Simulation summary

Al₂As₃In₂Sb in R3m, +3% uniaxial strain along [1-100], other dimensions held by PBEsol → calculated VBM–CBM gap 0.00 eV
Sr2AuAs in R3m by PBEsol0 → calculated VBM–CBM gap 1.32 eV